crystal	method	minimum distance across the interface d_min [angstrom]	interfacial dipole [eV]
Fm-3m Au(100) on C2/c Ba2ZnO3(001), fit 2	r²SCAN+rVV10	2.19	2.13
Fm-3m TaC(100) on Pbam Bi2Al4O9(100), fit 2	r²SCAN+rVV10	3.03	0.200